compound & space group & system & theory & remark & result \\
\hline
intermetallic FePt$_4$ & #87 & - & r2SCAN+rVV10 & - & mean density of states in a window of roughly ±0.4 eV centred on E$_F$ 0.952 states/eV per atom; near-E$_F$ spin polarization -28.40 %; maximum site-projected spin moment 3.455 μB \\
intermetallic Sc$_4$PdGa$_3$ (110) & #123 & 7.0 Å thick layer & r2SCAN & - & mean density of states in a window of roughly ±0.2 eV centred on E$_F$ 0.985 states/eV per atom \\
scandium hafnium nitride (ScHfN) & #156 & neutral Hf-on-Sc antisite (Hf$_{\mathrm{Sc}}$), calculated in a cell of 27 atoms & PBEsol & - & mean density of states in a window of roughly ±0.4 eV centred on E$_F$ 0.711 states/eV per atom \\
indium aluminum phosphide (In$_2$AlP$_3$) & #4 & neutral vacancy on the In sublattice (V$_{\mathrm{In}}$) (site 1 of 2), calculated in a cell of 24 atoms & LDA & doubtful & M$_{tot}$ per cell 0.491 μB; maximum site-projected spin moment 0.101 μB \\